First-principles data

## step in which adsorbed H2O and adsorbed I react to give adsorbed HI and adsorbed OH on Mo(111)
rev-vdW-DF2 results
TS O···H distance (bond cleavage): 2.47 angstrom
H-I bond length in the transition state (forming bond): 1.67 angstrom
imaginary frequency of the transition state (magnitude, rigid slab): 97 1/cm
q_Bader(ads) at the TS: -0.64 e
ΔZPE‡ (forward): -0.14 eV

## H2O* dissociation to OH* + H* on O/Ru(0001) with 11.8 O atoms/nm², 1.02 nm² cell
rev-vdW-DF2 results
TS O···H distance (bond cleavage): 1.57 angstrom
imaginary frequency of the transition state (magnitude, rigid slab): 859 1/cm
q_Bader(ads) at the TS: -0.30 e
ΔZPE‡ (forward): -0.22 eV